DFT results

| Formula | Space group | System | Theory | Remark | Result |
|---|---|---|---|---|---|
| orthorhombic HfO2 | Pca21 | C–C complex (C(O)–C(O)), charge +1, spin 1/2, on the O site with 4 Hf at a mean 2.18 Å and the O site with 4 Hf at a mean 2.18 Å, about C1 symmetry, nucleus: O with 4 Hf at 2.12 to 2.26 Å, 2.82 Å from the atom with the most spin | PBEsol on HSE06 geometries | the electron may be partly the host's own | isotropic hyperfine interaction with the oxygen-17 nucleus -5.44 MHz; axial component of the ¹⁷O hyperfine tensor, (A∥ − A_iso)/2 -2.27 MHz; e²qQ/h for ¹⁷O -1.50 MHz; spin-up minus spin-down electron count in the atom's Voronoi cell 0.018 electrons |
| alpha-Al2O3 | - | C–C complex (C(O)–C(O)), charge -1, spin 1/2, about C1 symmetry, nucleus: O with 4 Al at 1.83 to 2.10 Å, 3.56 Å from the atom with the most spin | PBEsol on HSE06 geometries | - | isotropic hyperfine interaction with the oxygen-17 nucleus -10.9 MHz; axial component of the ¹⁷O hyperfine tensor, (A∥ − A_iso)/2 -2.28 MHz; spin-up minus spin-down electron count in the atom's Voronoi cell 0.015 electrons |